PBEsol with spin–orbit coupling predicts that Hf₃Cu₄Ge₂ in P6̄2m, No. 189 has a bulk resistivity at room temperature of 65.0 micro-ohm cm.